DFT results

| compound | space group | functional | ρ [g/cc] | cohesive energy of the solid [eV atom⁻¹] |
|---|---|---|---|---|
| Si3O5F2 | Ama2, no. 40 | r2SCAN | 1.46 | 6.09 |